{"formula": "argon–germanium neutral-atom pair in isolation", "case": "lowest electronic state found, positive if the Ge end is positive", "xc": "scalar-relativistic r2SCAN", "dipole moment μ at an interatomic distance of 0.5 Å [D]": 0.86, "dipole moment μ at an interatomic distance of 0.6 Å [D]": -2.66, "dipole moment μ at an interatomic distance of 0.7 Å [D]": -3.12, "dipole moment μ at an interatomic distance of 0.8 Å [D]": -3.40, "dipole moment μ at an interatomic distance of 0.9 Å [D]": -3.73, "dipole moment μ at an interatomic distance of 1 Å [D]": -4.09}
{"formula": "3-atom Ni cluster on the bare GaN(10-10) surface", "case": "lowest form found, unreacted with the surface", "xc": "rev-vdW-DF2", "remark": "the same calculation in r2SCAN+rVV10 missed its lab check; the program warned about an electronic state", "energy released per atom on forming the adsorbed cluster from free gas-phase atoms (positive if exothermic) [eV]": 3.63}
{"formula": "an isolated pair of neutral Sc and Sb atoms", "case": "lowest electronic state found, spin-unrestricted", "xc": "scalar-relativistic LDA", "remark": "unlike r2SCAN's", "net number of unpaired electrons at 1.5 Å": 0.00}
{"formula": "gas-phase reaction AlHCl2 → AlCl2 + H", "xc": "rev-vdW-DF2//PBE0-D3(BJ)", "remark": "not checked against measurements", "ΔH_rxn at 298 K [kJ mol⁻¹]": 339.1}
{"formula": "clean Ge(001)-(2×1) apart from the reaction site", "case": "reaction C2H5* → H* + C2H4(g) (β-hydride elimination; the group's β H atom goes to a surface Ge atom that is two bonds from its site) at the two atoms of one dimer (Ge-C2H5 and Ge-H), 2.56 nm² cell", "xc": "HSE06-D3(BJ)//r2SCAN+rVV10", "remark": "not checked against measurements", "forward activation energy [eV]": 2.01, "reverse reaction barrier relative to the adsorbed product state [eV]": 0.59, "effective energy barrier including the desorption step (largest climb from any state to any later state) [eV]": 2.10}
{"formula": "ZnInGaO4", "sg": "R3m", "case": "Hf on In's site, ordered model, charge +1", "xc": "HSE06 (partly with r2SCAN force constants) + T-matrix", "remark": "not checked against measurements; the defect's scattering is probably a little low; a weak resonance can come from the cell's size; the real, disordered material conducts heat much less well", "resonance frequency for phonon scattering [THz]": 1.6}
{"formula": "dissociative attachment process e + NbF2Cl2 → Cl⁻ + NbF2Cl in the gas phase", "xc": "B2GP-PLYP-D3(BJ)//ωB97X-D3(BJ)", "remark": "not checked against measurements", "thermochemical threshold at 0 K [eV]": 0.60}
{"formula": "one V atom on unsupported monolayer h-BN with one missing N atom", "xc": "HSE06+rVV10 on r2SCAN+rVV10 geometries", "remark": "the same calculation in r2SCAN+rVV10 missed its lab check; a lower state that displaces an atom of the sheet isn't counted", "−ΔE_ads at the most stable site, relative to the free atom [eV]": 2.40, "relative energy of the deepest site (zero: adatom on pristine sheet) [eV]": -1.85}